Calculated properties

Crystal & Space group & Case & Theory & Remark & Result \\
\hline
Ti₅Ni₆Al & Immm & - & DFT-r2SCAN & - & length of lattice vector a 4.066 Å; unit-cell parameter b 6.388 Å; lattice parameter c 12.04 Å; calculated density 6.567 g cm⁻³; ⟨dNN⟩ 2.519 Å; minimum distance between any two atoms 2.472 Å \\
BaMnPtO6 & P312 & (11-20) surface, 5.1 Å film & DFT-HSE06 & doubtful: the cells may be in different spin or electronic states, so their differences needn't come from the stated change & CBM depth below vacuum 5.31 eV \\
TaNi₃Al₂ & P4/mmm & - & TM & doubtful: the average over energy may be far from the value at the Fermi level itself, and can even change the other way & DOS within ~0.4 eV of EF 0.667 states/eV per atom \\
TiNb5W2Co4 & I4/mmm & - & DFT-r2SCAN & - & theoretical electronic band gap 0.00 eV \\